DFT results

Crystal	Symmetry	System	Method	Result
Ta7NbC2N2	Pm	-3.6% biaxial strain in the (010) plane	r²SCAN	a 4.723 Å; lattice constant b 3.187 Å; cell parameter along the c axis 10.37 Å; mass per unit volume 15.01 g/cm³; mean nearest-neighbor separation 2.107 Å; shortest C–neighbor distance in the first coordination shell 2.113 Å
SbNi$_{2}$AlO$_{6}$	R3	biaxially strained by +1% in the (0001) plane	PBE	a 5.147 Å; cell parameter along the c axis 13.55 Å; mass per unit volume 5.804 g/cm³; mean nearest-neighbor separation 1.979 Å; shortest O–neighbor distance in the first coordination shell 1.909 Å; longest O bond length in the first coordination shell 2.120 Å